Li4EuNbN4 (P2/m) was studied in r2SCAN, where its net magnetic moment equals 0.00 μB/atom. CoLi<sub>2</sub>O<sub>4</sub>Sn (#119) was studied in r2SCAN+U, where its net magnetic moment equals 0.00 μB/atom. Within PBE, Li<sub>7</sub>Si<sub>3</sub> (#12) is found to have a net magnetic moment of 0.00 μB/atom. Within r2SCAN, Lu<sub>2</sub>RuTe<sub>2</sub> (#122) is found to have a net magnetic moment of 0.00 μB/atom.